DFT results

ordered Mg0.25Cd0.75S [R3m, no. 160], (10-10)-plane biaxial strain: -4.5%, cell clamped out of plane by HSE06 hybrid DFT (remark: without LO-TO splitting) -> top optical phonon 410 cm-1
BaPdAgIn [R3m] by DFT (PBEsol) (remark: without LO-TO splitting) -> top optical phonon 170 cm-1
LaKS2 [R-3m, no. 166], uniaxially strained by +3% along [1-100], zero transverse strain by SOGGA -> lowest optical phonon at the zone centre (negative if imaginary) 87.24 cm⁻¹
Fr2Mn2BrCl5 [Amm2] by LDA+U (remark: not the ground state) -> largest spin moment on one atom 4.598 μB
In5AlAs6 [R3] by SevenNet-0 (machine-learned potential) -> volume 28.5 Å³/atom
OsScNaH6 [F-43m, no. 216] by PET-MAD-S 1.6 (machine-learned potential) -> longitudinal speed of sound in a polycrystal 5.036 km/s, transverse speed of sound in a polycrystal 2.886 km/s, elastic Debye temperature 464.5 K
full-Heusler SnCo2Sc, P = 15 GPa by OFR2 -> net moment 0.26 μB/atom; vs expt.: SnCo2Sc (Fm-3m) at ambient pressure: saturation moment per atom 0.255 μB (at 4.2 or 5 K)
Na2GeMoN4 [I-4, no. 82] by r2SCAN+D3(BJ)-ATM -> energy of formation -0.48 eV/atom